First-principles data

When a C atom (in a molecule with no bond to the surface; bonded to 3 H and O; 3.7 Å above the adsorbate-free surface's top heavy atom; one of 3 alike) of intact adsorbed Hf(OMe)4 on Ru(0001) slab with H adatoms in threefold fcc sites at full monolayer coverage (coverage 0.99 × 10¹⁴ cm⁻²) is calculated with r2SCAN ΔSCF on r2SCAN+rVV10 geometries (remark: not checked against measurements), the initial-state part of the C 1s shift (relative to C bonded to 3 H and O in gaseous Hf(OMe)4, after adding the adsorbate-free surface's work function) is 0.61 eV.

We ran r2SCAN ΔSCF on the complex formed by a Mg atom occupying a Zr lattice site and a C atom occupying an O lattice site in monoclinic zirconium(IV) oxide (charge -2, on the O site with 3 Zr at 2.05 to 2.16 Å, atom: C with 1 O at 1.54 Å and 3 Zr at 2.17 to 2.34 Å, part of the defect) (remark: such values missed their lab check) and found that its initial-state part of the C 1s shift (relative to interstitial C at charge +4) is -8.49 eV.

When a C atom (in C2H6In; bonded to 3 H and In; one of 2 alike) of the adsorbed product of the step O-H* + InMe3 → O-InMe2* + CH4 on TiN(111) with a complete O monolayer at the would-be N positions and 1/3 ML of H bound to O (coverage 1.08 × 10¹⁴ cm⁻²) is calculated with r2SCAN ΔSCF on r2SCAN+rVV10 geometries (remark: not checked against measurements; an idealized termination; the product may have lower forms), the initial-state part of the C 1s shift (relative to C bonded to 3 H and In in gaseous InMe3, after adding the adsorbate-free surface's work function) is 0.04 eV.

When a C atom (in C5H7O2; bonded to H and 2 C) of reacted acetylacetone (enol) (split into C5H7O2 (on La) and H (on O)) on bare hexagonal La2O3(0001) surface (coverage 0.83 × 10¹⁴ cm⁻²) is calculated with r2SCAN ΔSCF on r2SCAN+rVV10 geometries (remark: not checked against measurements; other products may be lower), the initial-state part of the C 1s shift (relative to C bonded to H and 2 C in gaseous Hacac) is 0.21 eV.

We ran r2SCAN ΔSCF on r2SCAN+rVV10 geometries on a C atom (in a molecule with no bond to the surface; bonded to 3 H and C; one of 3 alike) of intact adsorbed NEt3 on bare Cu(111) (coverage 1.14 per nm²) (remark: not checked against measurements) and found that its initial-state part of the C 1s shift (relative to C bonded to 3 H and C in gaseous NEt3, after adding the adsorbate-free surface's work function) is 1.27 eV.

When a C atom (bonded to H, 2 C and Mo; C-C 1.39 to 1.42 Å, C-Mo 2.42 Å; one of 5 alike) of intact adsorbed Mo(C6H6)2 on adsorbate-free W (110) facet (coverage 0.88 × 10¹⁴ cm⁻²) is calculated with r2SCAN ΔSCF on r2SCAN+rVV10 geometries (remark: not checked against measurements; partly dissociated, with a bond stretched by over 18%), the initial-state part of the C 1s shift (relative to C bonded to H, 2 C and Mo in gaseous Mo(C6H6)2, after adding the adsorbate-free surface's work function) is 2.17 eV.

When a C atom (in C9H21O3Ti; bonded to 3 H and C; one of 6 alike) of the adsorbed product of the step O-H* + Ti(OiPr)4 → O-Ti(OiPr)3* + iPrOH on hydroxylated α-Al2O3 (0001) facet with bridge-bonded OH at a surface concentration of 15.3/nm² (coverage 0.73 × 10¹⁴ cm⁻²) is calculated with r2SCAN ΔSCF on r2SCAN+rVV10 geometries (remark: not checked against measurements; the product may have lower forms), the initial-state part of the C 1s shift (relative to C bonded to 3 H and C in gaseous Ti(OiPr)4) is -0.44 eV.

When a C atom (bonded to O and 2 Co, and to N of the surface) of intact adsorbed dicobalt hexacarbonyl tert-butylacetylene on beta-Si3N4 (0001) (clean surface) (coverage 0.67 × 10¹⁴ cm⁻²) is calculated with r2SCAN ΔSCF on r2SCAN+rVV10 geometries (remark: not checked against measurements; the surface is metastable, as it has a lower form; partly dissociated, with a bond stretched by over 18%; at best metastable, as a reacted form is lower; a bond of the surface opens), the initial-state part of the C 1s shift (relative to C bonded to O and Co in gaseous CCTBA, a mean over 6 such atoms) is 1.11 eV.

When the complex formed by a Ga atom occupying a Si lattice site and a Ga atom occupying a Si lattice site in 4H-carborundum (4H polytype, charge 0, on the Si site with 4 C at 1.89 to 1.90 Å, atom: C with 3 Si at 1.85 to 1.86 Å and 1 Ga at 1.98 Å, 2.0 Å from the defect) is calculated with r2SCAN ΔSCF (remark: such values missed their lab check; the ground state's spin is unsure), the initial-state part of the C 1s shift (relative to the same site in the perfect crystal) is -0.32 eV.

We ran r2SCAN ΔSCF on r2SCAN+rVV10 geometries on a C atom (in a molecule with no bond to the surface; bonded to O and 2 C) of intact adsorbed acetone on OH- and H-passivated Si(100)-2×1 (one of each per dimer, OH lining one side of the row and H the other) (coverage 0.85 × 10¹⁴ cm⁻²) (remark: not checked against measurements; the surface is metastable, as it has a lower form; at best metastable, as a reacted form is lower) and found that its initial-state part of the C 1s shift (relative to C bonded to O and 2 C in gaseous acetone) is 1.54 eV.

When a C atom (bonded to H, 2 C and Mg; C-C 1.37 to 1.48 Å, C-Mg 2.34 Å) of intact adsorbed MgCp2 on dried a-SiO2 slab with a free OH coverage of 1.4 nm⁻² and strained Si exposed at the surface (coverage 0.69 × 10¹⁴ cm⁻²) is calculated with r2SCAN ΔSCF on r2SCAN+rVV10 geometries (remark: not checked against measurements; one small patch, and a learned potential made the glass; the surface is metastable, as it has a lower form; partly dissociated, with a bond stretched by over 18%; at best metastable, as a reacted form is lower), the initial-state part of the C 1s shift (relative to C bonded to H, 2 C and Mg in gaseous MgCp2) is 1.74 eV.

When a C atom (bonded to 2 O and C) of intact adsorbed acetic acid on bare zinc-blende ZnS(110) (coverage 0.82 × 10¹⁴ cm⁻²) is calculated with r2SCAN ΔSCF on r2SCAN+rVV10 geometries (remark: not checked against measurements), the initial-state part of the C 1s shift (relative to C bonded to 2 O and C in gaseous AcOH) is 1.54 eV.

We ran r2SCAN ΔSCF on r2SCAN+rVV10 geometries on a C atom (in C5CrO5; bonded to O and Cr; C-O 1.14 Å, C-Cr 1.93 Å; one of 4 alike) of the adsorbed product of the step Cr(CO)6 → Cr(CO)5* + CO on HfO2(-111) (monoclinic, hydroxylated, 2.3 terminal OH nm⁻² + 2.3 bridging OH nm⁻²) (coverage 0.76 × 10¹⁴ cm⁻²) (remark: not checked against measurements; the product may have lower forms) and found that its initial-state part of the C 1s shift (relative to C bonded to O and Cr in gaseous Cr(CO)6) is -0.21 eV.